According to DFT (r2SCAN), Zr4TlC2 (space group Cmcm) has a bulk modulus of 154 GPa.

According to DFT (r2SCAN), Tl$_{2}$Ag$_{2}$SnTe$_{4}$ (space group P2/c, monoclinic) has a bulk modulus of 25 GPa.

At the DFT (r2SCAN) level, PaRu$_{2}$Ga (space group P4/mmm, tetragonal) shows a bulk modulus of 199 GPa.

At the DFT (r2SCAN) level, Cu$_{2}$CdSiTeS$_{3}$ (space group Pmn2$_{1}$, orthorhombic) shows a bulk modulus of 72 GPa.

At the r²SCAN+U level, Sr6Y3Cu8FeO22 (space group Pmm2) shows a bulk modulus of 136 GPa.

At the DFT-PBEsol level, YPt$_{2}$Sn (space group P6$_{3}$/mmc, hexagonal) shows a bulk modulus of 145 GPa.

At the DFT (r2SCAN) level, BaAl$_{2}$Ti$_{2}$O$_{8}$ (space group P-3, trigonal) shows a bulk modulus of 77 GPa.

According to DFT (r2SCAN), Ir2AuBe3 (space group P4/mmm) has a bulk modulus of 212 GPa.

According to r²SCAN+rVV10, chalcopyrite ZnGeAs2 (space group I-42d) has a bulk modulus of 73 GPa.

At the r²SCAN+rVV10 level, Tl$_{3}$BSe$_{2}$S (space group P2$_{1}$/m, monoclinic) shows a bulk modulus of 22 GPa.

According to r²SCAN+U, Ni$_{2}$IO$_{6}$ (space group C2, monoclinic) has a bulk modulus of 145 GPa.

At the DFT (r2SCAN) level, Ag$_{5}$InSn (space group P2$_{1}$/m, monoclinic) shows a bulk modulus of 87 GPa.